{"compound": "amorphous SiO2 with 4.1 OH per nm²", "system": "reaction [C2H3O2]* + Mo(C6H6)2 → [C2H3O2]Mo(C6H6)* + C6H6 at a full inhibitor layer of acetic acid (bound by AcOH + OH* → C2H3O2* + H2O; 3.4 per nm²), less one molecule per cell,, 1.45 nm² cell, gas at 10 Pa", "method": "transition-state theory on HSE06-D3(BJ)//r2SCAN+rVV10", "remark": "not checked against measurements; a structure isn't fully relaxed; from a constrained structure, not a true saddle; one patch of a glass that a learned potential made; the slab has a lower form; with estimated vibrations", "log10 of the reaction probability at 250 °C": -18.3}
{"compound": "hydroxylated m-ZrO2(-111) surface (4.5 bridging OH/nm²)", "system": "reaction O-H* + HfCl4 → O-HfCl3* + HCl at a full inhibitor layer of aniline (bound by aniline + OH* → C6H6N* + H2O; 2.3 per nm²), less one molecule per cell,, 1.33 nm² cell, gas at 10 Pa", "method": "transition-state theory on HSE06-D3(BJ)//r2SCAN+rVV10", "remark": "not checked against measurements; from a constrained structure, not a true saddle; the separated products may be too high; the true top may be higher; with estimated vibrations", "log10 of the net turnover frequency in s⁻¹ at 150 °C, neglecting competing reactions": 1.3, "log10 of the net turnover frequency in s⁻¹ at 250 °C, neglecting competing reactions": 3.4, "log10 of the net turnover frequency in s⁻¹ at 350 °C, neglecting competing reactions": 4.0}
{"compound": "In-doped rocksalt AlN with 25% of the cation sites substituted", "system": "stress-free, one quasi-random Al36In12N48 cell", "method": "r2SCAN+rVV10", "average Bader charge per Al atom [e]": 2.53, "average Bader charge per In atom [e]": 1.73, "average Bader charge per N atom [e]": -2.33}
{"compound": "bare W(110) surface", "system": "reaction Mo(NMe2)4 → Mo(NMe2)3* + NMe2* (Mo(NMe2)4 = tetrakis(dimethylamido)molybdenum) at a full inhibitor layer of bis(dimethylamino)dimethylsilane (bound by SiMe2(NMe2)2 → SiC4H12N* + C2H6N*; 1.3 per nm²), less one molecule per cell,, 1.48 nm² cell, gas at 10 Pa", "method": "transition-state theory on rev-vdW-DF2//r2SCAN+rVV10", "remark": "not checked against measurements; the inhibitors move aside, over an unknown barrier; with estimated vibrations", "log10 of the net turnover frequency in s⁻¹ at 150 °C, neglecting competing reactions": 4.2, "log10 of the net turnover frequency in s⁻¹ at 250 °C, neglecting competing reactions": 4.0, "log10 of the net turnover frequency in s⁻¹ at 350 °C, neglecting competing reactions": 3.7}
{"compound": "Ru(EtCp)2 adsorbed on bare Ru(0001)", "system": "coverage 0.99 per nm², reacted: split into RuC14H16 (on Ru) and 2 × H (on Ru), 2 C-H bonds opened", "method": "rev-vdW-DF2", "remark": "the same calculation in r2SCAN+rVV10 missed its lab check; other products may be lower", "E_ads for reactive adsorption from the gas phase (negative if exothermic) [eV]": -2.35}
{"compound": "O-transfer step from adsorbed MoO2Cl to the Mo(321) surface, MoO2Cl* → MoOCl* + O*", "method": "r2SCAN+rVV10//rev-vdW-DF2", "remark": "the same calculation in rev-vdW-DF2 missed its lab check", "Ea from the adsorbed reactant [eV]": 0.38}
{"compound": "an adlayer of atomic N on Ir(211)", "system": "1.09 nm² cell", "method": "rev-vdW-DF2", "remark": "the surface itself rearranges", "adlayer formation energy per adsorbate at 11.0/nm², with gas-phase N2 as the reference state [eV]": 0.22, "adlayer formation energy per adsorbate at 13.7/nm², with gas-phase N2 as the reference state [eV]": 0.51, "adlayer formation energy per adsorbate at 16.4/nm², with gas-phase N2 as the reference state [eV]": 0.75, "adlayer formation energy per adsorbate at 17.4/nm², with gas-phase N2 as the reference state [eV]": 0.81}
{"compound": "acid dissociation [Ru(NH3)4(H2O)2]²⁺ ⇌ [Ru(NH3)4(OH)(H2O)]⁺ + H⁺ in water", "method": "ωB97M-V/C-PCM//B3LYP-D4 with no outer waters and a literature proton hydration energy", "remark": "the same calculation in ωB97M-V/SMD missed its lab check", "acid ionization constant (pK_a) at 25 °C": 13.2}